Computed values

HISS+SOC run on F6PbZn (10-10) (space group R-3), 7.6-Å-thick slab finished: electron affinity = 7.3 eV
r2SCAN+D3(BJ) run on CK2N2 (100) (space group C2/m), 10.9-Å-thick slab finished: electron affinity = 0.8 eV
WC run on CuC4N2H4Cl2, neutral V_Cl in a sheet, supercell of 26 atoms (remark: doubtful) finished: electron affinity = 4.0 eV
rVV10 run on Te2W (space group P-6m2), 2D slab, number of layers: 3 finished: electron affinity = 3.8 eV